YZn3P3 (#160)
functional: r2SCAN+rVV10
crystal density: 4.71 g/cm3
energy relative to the most stable decomposition products: -20 meV atom⁻¹
cohesive energy of the solid: 3.60 eV per atom

CaCoSi2O6 pyroxene
functional: DFT (PBE)
crystal density: 3.64 g/cm3
energy relative to the most stable decomposition products: 88 meV atom⁻¹
cohesive energy of the solid: 5.91 eV per atom